Task: estimate the r2SCAN+rVV10 result for a CdCu2SiSeS3(010) slab (Cm, no. 8).
Answer: surface energy 0.76 J/m2

Task: estimate the r2SCAN+rVV10 result for Sn2Na5 (R-3m, no. 166).
Answer: bulk modulus 22 GPa

Q: What does derived from AMSET without the carriers' screening of phonons (r2SCAN's bands fitted to HSE06's, with spin-orbit coupling), and from the phonons' Boltzmann equation (r2SCAN+rVV10) give for SnBaS2 (P2_1/c, no. 14)?
A: The peak figure of merit with electrons at 600 K for the lattice scaled from 300 K is 0.492.

Task: estimate the HSE06 result for BaSi7P10 (P1).
Answer: computed least direct gap 1.44 eV

Q: What does r2SCAN with independent particles and HSE06's gap, at long wavelengths give for CuPt-ordered Ga0.5Al0.5As?
A: The long-wave birefringence by independent particles is 0.010 and the long-wave refractive index by independent particles is 3.03.

Task: estimate the r²SCAN result for CoLaSi3 (I4mm, no. 107).
Answer: phonon-limited resistivity at 300 K along the best direction in r2SCAN 26.04 μΩ cm

Q: What does HSE06 give for sulvanite-type NbCu3Se4?
A: The net moment is 0.00 μB/atom.

Task: estimate the Boltzmann equation in r2SCAN+U result for Na2Ni3O5 (P-1) (temperature: 300).
Answer: mean width of the phonons, as a share of their frequency, at 300 K by the Boltzmann equation in r2SCAN+U 1.91 % and share of the lattice thermal conductivity that is tunnelling between modes at 300 K by the Boltzmann equation in r2SCAN+U 8.93 %